First-principles data

Fm-3m SrSe(100) on top of Fd-3m ZnAl2S4(100) by r2SCAN+rVV10 with HSE06 band edges (remark: this method missed its lab check) -> VBM of the film relative to the substrate 0.62 eV, CBM of the film relative to the substrate 0.15 eV